DFT (r2SCAN) run on Ba2Cs3SbBr4 (R-3m, #166) finished: E_form = -1.9 eV per atom
DFT-PBE run on barium calcium gadolinium oxide (BaCaGd2O5) (Cmcm, #63) finished: E_form = -3.1 eV per atom
DFT (r2SCAN) run on lithium ruthenium rhodium antimonide (LiRuRhSb) (P4/nmm, #129), no spin finished: E_form = -0.4 eV per atom
DFT (r2SCAN) run on zinc platinum oxide (ZnPtO2) (P42/mmc, #131) finished: E_form = -1.0 eV per atom
DFT (r2SCAN) run on LiAsF6 (Fm-3m, #225) finished: E_form = -2.6 eV per atom
HSEsol run on thallium tantalum selenide (TlTaSe3) (Cmc21, #36) finished: E_form = -0.7 eV per atom
r2SCAN+rVV10 run on ThCsBrCl4 (P21/c, #14) finished: E_form = -2.4 eV per atom
DFT-PBEsol run on intermetallic LaY2Co2 (C2/m, #12) finished: E_form = -0.1 eV per atom